Task: estimate the r2SCAN result for a neutral iron vacancy (site 3 of 4) in Fe15Co (space group Pm-3m) (32-atom cell).
Answer: density of states within about 0.4 eV of the Fermi level 0.725 states/eV per atom, spin polarisation near the Fermi level -42.14 %, net spin moment of the cell 78.09 μB and largest spin moment on one atom 2.734 μB